DFT results

We ran rSCAN on trigonal V2S3Te (P3m1, No. 156) (remark: doubtful: it includes the strain energy of another functional's geometry) and found that its energy of formation is -0.88 eV/atom.
We ran HSEsol on rhombohedral Al2Ga2BP5 (R3m, No. 160) (under biaxial strain of +1.5% in the (10-10) plane) and found that its calculated smallest direct gap is 1.508 eV.
When hexagonal GaAl2PtSr2 (P-6m2, No. 187) is calculated with DFT-r2SCAN, the volume is 25.8 Å³/atom.
When cubic MoMgSrBaO6 (F-43m, No. 216) (external pressure of 10 GPa) is calculated with DFT-r2SCAN, the volume is 12.0 Å³/atom.